Simulation summary

HfZrTi3N5 (space group Imm2); PET-MAD-S 1.6 (machine-learned potential); Voigt–Reuss–Hill shear modulus: 142.6 GPa; VRH-averaged elastic modulus E: 356.0 GPa; maximum zone-centre vibrational frequency of the computational cell: 559.2 cm-1; excess enthalpy over a mechanical mixture of Immm HfZr4N5 and Immm HfTi4N5: 31.09 meV/atom
Sb4S3Se3 (space group Pmn21, orthorhombic), sheet, 2 layers; PBE0@PBE; ionization potential: 5.93 eV
HfTiO4 (hafnium titanate) (space group P21/m, monoclinic), (0 1 0)-oriented surface, 5.5 Å film; DFT-PBE; electron affinity (EA): 3.71 eV
Zr2TiN3 (space group P2/m, monoclinic); DFT (r2SCAN); N(E) within ~0.4 eV of EF: 0.383 states/eV per atom
Ga4As3Sb(0 1 0) surface (space group Cm, monoclinic), 4.1 Å film; DFT-PBEsol; ionization potential: 5.40 eV
Ta2WPtSi3Ge (space group Pm); PET-OMat-S (machine-learned potential); bulk modulus: 190 GPa
Mg2SSe(11-20) surface (space group R-3m, rhombohedral), 5.6 Å film; HSE06@PBE; theoretical band-gap energy: 1.35 eV
SnSb (tin antimonide), (001) film, about 9 Å thick; DFT-PBEsol; N(E) within ~0.2 eV of EF: 0.590 states/eV per atom
HfTiV2O8 (space group P2); DFT (r2SCAN); highest spin moment of any atom: 1.103 μ_B
Cd2Zn2Se3S (space group Fmm2); PW91 (remark: doubtful: it includes the strain energy of another functional's geometry); excess enthalpy over a mechanical mixture of P-4m2 CdZnS2 and P-4m2 CdZnSe2: 3.801 meV/atom
Ba2SrCaTi4O12 (space group I4/mmm); DFT (LDA); theoretical density: 5.576 g/cm³; mean nearest-neighbour (NN) spacing: 2.086 Å; lattice constant a: 5.493 Å; c-axis length: 15.51 Å; average distance from Sr to its 12 nearest neighbors: 2.710 Å; average distance from Ca to its 12 nearest neighbors: 2.700 Å
In5GaSe6, sheet; DFT-PBEsol; formation energy: -0.48 eV per atom
hexagonal close-packed metallic lead(0001) surface, 14.6 Å film; WC; workfunction: 3.62 eV; vs experiment: Pb (Fm-3m): work function = 4 eV (approximate value)
B33 ZrNi (space group Cmcm), (010) surface, 20.0 Å film; DFT-PBE; N(E) within ~0.2 eV of EF: 0.870 states/eV per atom
ZrTa2C3(0 1 0) surface (space group Immm, orthorhombic), 9.1 Å film; DFT (LDA); workfunction: 3.53 eV
CaCu5-type YNi5; DFT-PBE; N(E) within ~0.4 eV of EF: 1.117 states/eV per atom; spin polarization ratio near the Fermi energy: -18.24 %; highest spin moment of any atom: 0.242 μ_B
Hf4ZrTi3S16 (space group P-3m1, trigonal); MACE-MPA-0+D3(BJ) (machine-learned potential); formation energy: -1.56 eV per atom
CsRbCl2(1 1 0) surface (space group P4/mmm, tetragonal), 6.7 Å film; PBE+D3(BJ); ionization potential: 5.72 eV
TiGeSb (space group P4/nmm), (100) surface, 7.4 Å film; DFT-PBE; N(E) within ~0.2 eV of EF: 0.738 states/eV per atom
TiAuAg2 (space group P4/mmm, tetragonal); DFT-PBEsol; magnetic moment per atom: 0.25 μB/atom
NiAs-type titanium monoarsenide (space group P63/mmc, hexagonal), Co_Ti, under -0.8% of biaxial strain in the (0001) plane, 1 in 18; PET-OMat-S (machine-learned potential); substitution energy E_sub: 1.96 eV
K (space group Im-3m), (110) surface, 18.7 Å film; DFT-PBE; mean nearest-neighbour (NN) spacing: 4.539 Å; geometric slab thickness excluding atomic radii: 14.94 Å; closest atom–atom distance: 4.539 Å
CoNiSi4 (space group Pmmn), Ru substituting for Co, 1 in 4; DFT-PBEsol; lattice constant a: 3.792 Å; b: 5.400 Å; c-axis length: 7.598 Å; average distance from the dopant site to its 8 nearest neighbors: 2.399 Å; change in average atomic volume: 2.502 %
Bi2Sb2Se3Te3 (space group Pm), sheet, 2 layers; PBE+D3(BJ); mean nearest-neighbour (NN) spacing: 2.934 Å; thickness d from the bottommost to the topmost atom: 17.15 Å; average spacing between adjacent layers: 9.774 Å
Ti2Sn3S10 (space group C2/m), sheet, 2 layers; vdW-DF-cx; ionization potential: 6.42 eV
SnSiO4 (space group Pmmm, orthorhombic); DFT (LDA) (remark: doubtful: it includes the strain energy of another functional's geometry); formation energy: -2.32 eV per atom
1T-hafnium(IV) selenide (space group P-3m1, trigonal); DFT (LDA); volume per atom: 23.2 A^3/atom
InSbSe3 (space group R3m, rhombohedral), sheet, 2 layers; rVV10; energy of cleavage: 0.41 J/m²
Cd2Zn4S3Te2Se (space group Cm, monoclinic); MACE-MPA-0 (machine-learned potential); formation energy: -0.58 eV per atom
Mg2HgZnO4 (space group Amm2, orthorhombic), neutral V_Zn, 32-atom cell, from the pure elements; MACE-MPA-0 (machine-learned potential) (remark: doubtful); defect formation energy: 4.02 eV
FeSi-type osmium monosilicide, neutral Si_Os, 32-atom cell, Os-rich; SevenNet-l3i5 (machine-learned potential); defect formation energy: 1.21 eV
In2GaAlO4 (space group P-3m1), Si substituting for Ga, 1 in 4; DFT-PBEsol; lattice constant a: 2.928 Å; c-axis length: 13.15 Å; average distance from the dopant site to its 6 nearest neighbors: 1.833 Å; change in average atomic volume: 0.064 %